Calculated properties

Compound; Space group; Case; Method; Calculated Eg [eV]
V2SnC MAX phase; P63/mmc; no spin; r²SCAN; 0.00